Simulation summary

## isolated Ag adatom on Cu(100) under 1.5% biaxial tensile strain
transition-state theory on r2SCAN+rVV10 results
remark: not checked against measurements; the prefactor is assumed, and may be tenfold off
rate per path of the adatom exchange mechanism with a surface-layer atom at 25 °C: 0.00025 s⁻¹
rate per path of the adatom exchange mechanism with a surface-layer atom at 100 °C: 0.41 s⁻¹
rate per path of the adatom exchange mechanism with a surface-layer atom at 250 °C: 1900 s⁻¹
rate per path of the adatom exchange mechanism with a surface-layer atom at 400 °C: 200000 s⁻¹